DFT results

When the gas-phase silylation Ru(CH3)Cp(CO)2 + SiH4 → Ru(SiH3)(CH3)(CO)2 + CpH is calculated with PW6B95-D3(BJ)//ωB97X-D3(BJ) (remark: not checked against measurements; the saddle lies below the separated products; part of the path wasn't followed, so the barrier may be higher), the Δ‡H at 298 K (singlet PES, referenced to separated reactants) is 160.8 kJ/mol.